Computed values

Crystal  System  Functional  Remark  Gibbs energy of the first transition state relative to the separated reactants (Si-O forms, 25 °C) [kJ/mol]
silicon–hydrogen bond hydrolysis in SiH₂F-H by liquid water  model with 3 extra explicit waters, reacting associatively in pure water  r²SCAN-D4/SMD//B3LYP-D4  this method missed its lab check; no saddle was found, so a constrained structure stands in for it; in ωB97M-V/SMD it lies below a neighboring minimum, so is no barrier from that side  17.9